Simulation summary

[GGA-PBE] Si6CGe5 [P3m1], +1.5% (0001) biaxial strain: near-Fermi-level density of states (DOS, window half-width ≈ 0.4 eV) = 0.080 states/eV per atom
[DFT-LDA] NaSr2CBr [P4mm], +1.5% strain applied along the [100] axis: calculated energy gap = 0.0 eV
[PET-OMat-S (machine-learned potential)] ZrSi3O8 [Cmmm] (remark: without LO-TO splitting): top zone-centre optical mode = 879 cm^-1
[GGA-PBEsol] Ti2ZnSn intermetallic [Pmmm], external pressure of 3 GPa: length of lattice vector a = 2.902 angstrom, cell parameter along the b axis = 3.984 angstrom, cell parameter along the c axis = 5.642 angstrom, density ρ = 7.124 g/cm^3, mean nearest-neighbour (NN) spacing = 2.735 angstrom, shortest Ti–X distance (X in the first shell) = 2.659 angstrom